crystal & space group & system & theory & median free path (heat carriers) [nm] & median speed (heat carriers) [km/s] & median lifetime (heat carriers) [ps] \\
\hline
LaSe2 (lanthanum diselenide) & P21/c & at 600 kelvin & r²SCAN+rVV10 & 8.8 & 2.0 & 4.0 \\
GaSnMoO6 & P42nm & at 300 K & r²SCAN+U & 51 & 3.8 & 10 \\
Co2(OH)3Cl (cobalt hydroxychloride) & C2/m & at 300 kelvin & r²SCAN+U & 24 & 2.9 & 7.4 \\
Cl3Nd3O6U & P63/m & at 300 kelvin & r²SCAN & 12 & 2.3 & 5.5 \\
BiIn2NiO6 & R3 & at 300 kelvin & r²SCAN+U & 71 & 2.7 & 18 \\
Cr3Cu2HfS8 & Pmna & at 300 kelvin & r²SCAN & 260 & 2.6 & 77 \\
double perovskite CaIrO6Sr2 & - & at 300 kelvin & r²SCAN & 30 & 2.9 & 10 \\
FO3SeY & P21/c & at 600 kelvin & r²SCAN & 9.0 & 2.6 & 2.8 \\
Ba2MnO6Zr & Fm-3m & at 600 kelvin & r²SCAN+U & 31 & 3.3 & 7.0 \\
NiSiTe & Pca21 & at 600 kelvin & r²SCAN & 30 & 2.8 & 9.3 \\
NiFeTa4O12 & Cmmm & at 300 K & r²SCAN+U & 20 & 2.6 & 6.7 \\
AcMn2O8Sr3 & Amm2 & at 300 kelvin & r²SCAN+U & 31 & 3.1 & 11 \\
B2 RuV & Pm-3m & at 300 kelvin & r²SCAN & 11 & 2.4 & 4.8 \\
Ba3CuO6Pt & C2/c & at 600 kelvin & r²SCAN & 16 & 2.2 & 6.2 \\
YCr(BO3)2 & R-3 & at 600 K & r²SCAN+U & 25 & 4.3 & 5.1 \\
ordered In0.5Ga0.5O & R-3m & at 600 kelvin & r²SCAN & 16 & 3.2 & 4.2 \\